Computed values

r²SCAN+rVV10 run on α-cristobalite SiO2(101) with 4.9 Q³ silanols/nm², surface O atom (bonded to Si, and to Sb of the adsorbate; 0.4 Å below the adsorbate-free surface's top heavy atom) beside the adsorbed product of the step O-Sb(OEt)2* + H → O-Sb(OEt)(OCHMe)* + H2 (earlier: Sb(OEt)3 binds at O-H and loses OEt as EtOH), surface concentration Γ = 0.61 nm⁻² (remark: the product may have lower forms) finished: O–Si bond length = 1.60 angstrom, substrate–adsorbate bond distance d(O–Sb) = 1.95 angstrom